Computed values

When W₃Mo₈ in C2/m, no. 12 is calculated with r2SCAN meta-GGA, the formation energy per atom is 0.0 eV/atom.

We ran r2SCAN meta-GGA on Ti₄InC₂Se in P6̄m2, no. 187 and found that its formation energy per atom is -1.0 eV/atom.

When CaAgScS₃ in Cmcm, no. 63 is calculated with r2SCAN meta-GGA, the formation energy per atom is -1.6 eV/atom.

When C₁₄H₁₂N₄O₂S in P1̄, no. 2 is calculated with r2SCAN+rVV10, the formation energy per atom is -0.1 eV/atom.

When FrK₂Yb(PO₄)₂ in P3̄m1, no. 164 is calculated with r2SCAN meta-GGA, the formation energy per atom is -2.7 eV/atom.

When Ge₁₃Sb₁₃Te₃₂ in P1, no. 1 is calculated with r2SCAN+rVV10, the formation energy per atom is 0.0 eV/atom.

When Na₃PtPu₃S₈ in R3̄m, no. 166 is calculated with r2SCAN meta-GGA, the formation energy per atom is -1.6 eV/atom.

We ran r2SCAN meta-GGA on Au₂InSn in Pm, no. 6 and found that its formation energy per atom is -0.2 eV/atom.

We ran r2SCAN meta-GGA on BiAlRuO6 in P42nm and found that its formation energy per atom is -1.7 eV/atom.

When LaY₂Ni₂B₂N₃ in I4/mmm, no. 139 is calculated with r2SCAN meta-GGA, the formation energy per atom is -1.2 eV/atom.

When Pd₅AlSn in P4/mmm, no. 123 is calculated with r2SCAN meta-GGA, the formation energy per atom is -0.6 eV/atom.

When CdGaCrO₄ in Imma, no. 74 is calculated with r2SCAN+U, the formation energy per atom is -2.0 eV/atom.